DFT results

At the PBE+D3 level, MgZnGa4O8 (F-43m, cubic) (remark: doubtful: it includes the strain energy of another functional's geometry) shows a formation enthalpy of -2.04 eV/atom.